formula; case; theory; C 2p share of the extra electron's orbital in the fragmented anion [%]; Mo 4d share of the extra electron's orbital in the fragmented anion [%]; O 2p share of the extra electron's orbital in the fragmented anion [%]; share of the extra electron's orbital in the fragmented anion that lies outside the free atoms' occupied shells [%]; root-mean-square radius of the extra electron's orbital in the fragmented anion [Å]
gaseous Mo(vtms)(CO)5; name: pentacarbonyl(vinyltrimethylsilane)molybdenum; ωB97M-V//ωB97X-D3(BJ); 48; 20; 19; 7; 2.3